Calculated properties

Crystal & Space group & System & Theory & Result \\
\hline
monoclinic Ga$_4$O$_{15}$Sr$_6$Y$_2$ & C2 & europium at the yttrium position & r2SCAN with HSE06 band edges & number of singly occupied orbitals in the +1 charge state 5; number of singly occupied orbitals in the 0 charge state 6; number of singly occupied orbitals in the -1 charge state 7 \\
NbVO5 & P4/nmm & (001) surface, ending in O over Nb and 4 O, from the bulk band edges & HSE06 hybrid DFT & IP 9.69 eV \\
ZnGaAlTe4 & I-4 & (110) surface, ending in half a plane of GaTe2 over Te, from the bulk band edges & HSE06 hybrid DFT & EA 4.13 eV \\
monoclinic HfO2 & P21/c & Nb on Hf's site next to Sn on Hf's site & PBE0 & (1+/0) donor level above the valence band 4.16 eV; (0/2−) transition level above the valence band 4.89 eV; (2−/3−) triple acceptor level above the valence band 5.35 eV \\